compound	symmetry	system	lab value	theory	remark	result
LiAu2ZnAl	P3m1	-	-	PBEsol+D3(BJ)	-	formation energy -0.38 eV per atom
ordered Cd0.25Hg0.25Zn0.5S	#8	at 4 gigapascals	-	HSE06	-	lowest zone-center optical phonon frequency (negative if imaginary) 26.62 cm-1
ordered Cs0.5Rb0.5SnBr3	#155	-	-	PBEsol	-	formation energy -1.34 eV per atom
YSc2InN4	#47	biaxially strained by +2.25% in the (010) plane	-	TM	-	theoretical Eg 0.68 eV
W3Ag	#65	-	-	r2SCAN	-	DOS near EF (about ±0.2 eV) 0.599 states/eV per atom; average Fermi velocity 5.337 10⁵ m/s
LuCuO2	P63/mmc	-	-	TPSSh	-	theoretical direct band gap 3.648 eV
TaGeSb	#129	-	-	PBEsol	-	bulk modulus 141 GPa
VMnIrPt	#47	-	-	r2SCAN	doubtful	formation energy -0.58 eV per atom
ordered In0.25Al0.75N	#6	biaxially strained by -2% in the (010) plane	-	r2SCAN	-	theoretical Eg 2.92 eV
Sc2S3 (discandium trisulfide)	#12	-1.5% [010] uniaxial strain	unstrained Sc2S3 (Fddd): band gap = 2.8 eV	r2SCAN+D3(BJ)-ATM	-	theoretical direct band gap 1.627 eV
MgNiP	#187	-	-	PBEsol	-	directionally averaged resistivity–mean free path product 9.714 10⁻¹⁶ Ω m²; in-plane ρλ product 8.812 10⁻¹⁶ Ω m²; product of resistivity and electron mean free path along the c direction 12.21 10⁻¹⁶ Ω m²; Poisson's ratio (Voigt–Reuss–Hill average) 0.306; polycrystalline longitudinal elastic wave velocity vl 6.254 km s⁻¹; transverse acoustic velocity vT in polycrystalline form 3.305 km s⁻¹
Li2ZnGeTe4	#121	-	-	rSCAN	-	theoretical direct band gap 0.824 eV
ordered InP0.6As0.2Sb0.2	#8	biaxially strained by +2.25% in the (001) plane	-	r2SCAN	-	elastic strain energy 8.462 meV atom⁻¹; mean in-plane stress σ∥ (positive = tensile) 2.111 GPa
Ba2SrCl6	#189	-	-	HSE06	-	theoretical Eg 5.74 eV
ordered In0.5Ga0.5YN2	#160	+3.6% [11-20] uniaxial strain	-	HSE06	-	theoretical direct band gap 1.599 eV
SrZn2O3	#71	-	-	DD-r2SCANH	-	theoretical direct band gap 4.699 eV